vacuum-separated ZrO2 (101) slab containing 8 cation planes and constructed from the non-centrosymmetric orthorhombic structure (space group Pca2_1), polar axis c, 1×2 cell, with 1 × (F⁻ added on the positive face and O replaced by F on the negative face) per 74 Å² cell by r2SCAN+rVV10 (remark: not checked against measurements) → cation layer 7–8 spacing (numbering from the +P face) 1.637 angstrom
vacuum-separated HfO2 (011) slab containing 12 cation planes and constructed from the non-centrosymmetric orthorhombic structure (space group Pca2_1), polar axis c, with 1 × (F⁻ added on the positive face and O replaced by F on the negative face) per 37 Å² cell by r2SCAN+rVV10 (remark: not checked against measurements) → cation layer 7–8 spacing (numbering from the +P face) 1.770 angstrom, cation layer 8–9 spacing (numbering from the +P face) 1.791 angstrom, cation layer 9–10 spacing (numbering from the +P face) 1.755 angstrom, cation layer 10–11 spacing (numbering from the +P face) 1.855 angstrom, cation layer 11–12 spacing (numbering from the +P face) 1.607 angstrom
a free-standing (101) film of 8 cation layers cut from polar orthorhombic (Pca21) Hf0.5Zr0.5O2, polar axis c, Hf and Zr in alternate planes, with 1 × (F⁻ added on the positive face and O replaced by F on the negative face) per 37 Å² cell by r2SCAN+rVV10 (remark: not checked against measurements) → cation layer 7–8 spacing (numbering from the +P face) 1.653 angstrom